{"formula": "LaNiN", "sg": "P4₂/mmc", "xc": "MACE-MPA-0 (machine-learned potential)", "bulk modulus [GPa]": 110}
{"formula": "Ga₄SeSTe₄", "sg": "Cm", "xc": "PET-OMat-S (machine-learned potential)", "bulk modulus [GPa]": 21}
{"formula": "Pd₃PtCu₂Al₂", "sg": "Fmm2", "xc": "PET-OMAD-S (machine-learned potential)", "bulk modulus [GPa]": 175}
{"formula": "AlGeP", "sg": "P3m1", "xc": "PBEsol", "bulk modulus [GPa]": 80}
{"formula": "Sc₂InAlC", "sg": "P4/mmm", "xc": "HSEsol", "bulk modulus [GPa]": 117}
{"formula": "Fe2MnGeN", "sg": "I4/mcm", "xc": "MACE-MPA-0 (machine-learned potential)", "remark": "not the ground state", "bulk modulus [GPa]": 118}
{"formula": "Zr₂TiCu", "sg": "P4/mmm", "xc": "PBEsol", "bulk modulus [GPa]": 117}
{"formula": "Cu₆InO₈", "sg": "Fm3̄m", "xc": "HSE06", "bulk modulus [GPa]": 147}
{"formula": "WCoGe", "sg": "P6̄2m", "xc": "PBEsol", "bulk modulus [GPa]": 233}
{"formula": "V6CrGa", "sg": "Pm-3", "xc": "r²SCAN", "bulk modulus [GPa]": 198}
{"formula": "AgAu₃In₄Sn₄", "sg": "P4̄3m", "xc": "MACE-MPA-0 (machine-learned potential)", "bulk modulus [GPa]": 58}
{"formula": "VMoFe2", "sg": "P4/mmm", "xc": "r²SCAN", "bulk modulus [GPa]": 272}
{"formula": "MnCoPt₂Pd₂Ni₁₀", "sg": "I4/mmm", "xc": "MACE-MPA-0 (machine-learned potential)", "bulk modulus [GPa]": 199}
{"formula": "KTlInTiCl₆", "sg": "R3", "xc": "PBEsol", "bulk modulus [GPa]": 16}
{"formula": "In₅N₂P₃", "sg": "Cm", "xc": "SevenNet-l3i5 (machine-learned potential)", "bulk modulus [GPa]": 72}
{"formula": "Ti₂N₂S", "sg": "Cmc2₁", "xc": "PBEsol", "bulk modulus [GPa]": 36}
{"formula": "ZrFe₄Si₂", "sg": "P4₂/mnm", "xc": "PBEsol", "bulk modulus [GPa]": 219}
{"formula": "NaLiMnBr₂Cl₂", "sg": "Pm", "xc": "PBEsol", "bulk modulus [GPa]": 20}
{"formula": "HfFe2Ge", "sg": "Fm-3m", "xc": "MACE-MPA-0 (machine-learned potential)", "bulk modulus [GPa]": 203}
{"formula": "Ru₄Bi₇Pb", "sg": "Cm", "xc": "PET-MAD-S 1.6 (machine-learned potential)", "bulk modulus [GPa]": 97}
{"formula": "V₉W", "sg": "P2₁/m", "xc": "MACE-MPA-0 (machine-learned potential)", "bulk modulus [GPa]": 197}
{"formula": "H6SeSBr2", "sg": "R3m", "xc": "LDA", "remark": "doubtful: it relaxed to a cell whose proportions differ from the given one's by over 8%", "bulk modulus [GPa]": 22}
{"formula": "Ti₄Ir₂Co", "sg": "R3̄m", "xc": "PBEsol", "bulk modulus [GPa]": 187}
{"formula": "CoNi₄Cu₅", "sg": "C2/m", "xc": "MACE-MPA-0 (machine-learned potential)", "bulk modulus [GPa]": 159}
{"formula": "Mg4SeSTe2", "sg": "I-4", "xc": "PBEsol", "bulk modulus [GPa]": 44}
{"formula": "AuCu₄Mg₄", "sg": "I4/mmm", "xc": "SevenNet-l3i5 (machine-learned potential)", "bulk modulus [GPa]": 79}
{"formula": "RbAgCl₃", "sg": "C2/c", "xc": "r²SCAN", "bulk modulus [GPa]": 15}
{"formula": "Pd₅PtCu₄", "sg": "P2/m", "xc": "PET-OMat-S (machine-learned potential)", "bulk modulus [GPa]": 163}
{"formula": "Nb₆Cu₇", "sg": "R3̄m", "xc": "PBEsol", "bulk modulus [GPa]": 186}
{"formula": "Cu₄Zr₂Te₅S", "sg": "Cm", "xc": "PET-OMAD-S (machine-learned potential)", "bulk modulus [GPa]": 46}
{"formula": "Ni2ZrGe2", "sg": "P4/nmm", "xc": "PBEsol", "bulk modulus [GPa]": 164}
{"formula": "Ca3LaGe2", "sg": "Pmc21", "xc": "PET-MAD-S 1.6 (machine-learned potential)", "bulk modulus [GPa]": 43}